First-principles data

| Crystal | Symmetry | System | Theory | Remark | Result |
|---|---|---|---|---|---|
| TiAl | P4/mmm | antisite disorder, long-range order parameter 0.49, where 1 is ordered and 0 random | DFT (PBEsol) | - | typical nearest-neighbour Al–Al separation 2.78 Å; typical separation of Al from its nearest Ti neighbour 2.77 Å; typical nearest-neighbour Ti–Ti separation 2.77 Å |
| OsAl | Pm-3m | randomly placed Al vacancies, 6.1 per 100 lattice sites, or 12% of the Al sites | DFT (PBEsol) | - | typical nearest-neighbour Al–Al separation 2.86 Å; typical separation of Al from its nearest Os neighbour 2.54 Å; typical nearest-neighbour Os–Os separation 2.82 Å |
| AlRh | No. 221 | disorder due to antisite defects, long-range order parameter 0.51, where 1 is ordered and 0 random | DFT (PBEsol) | the lattice partly rebuilt itself on relaxing; a cell changed shape, which a film might not allow; not fully relaxed | typical nearest-neighbour Al–Al separation 2.68 Å; typical separation of Al from its nearest Rh neighbour 2.47 Å; typical nearest-neighbour Rh–Rh separation 2.71 Å |
| amorphous Ir80Al20 | - | melt-quenched | DFT (PBEsol) | a learned potential made the glass | typical nearest Al–Al distance 2.99 Å; typical Al-to-nearest-Ir distance 2.47 Å; typical nearest Ir–Ir distance 2.59 Å |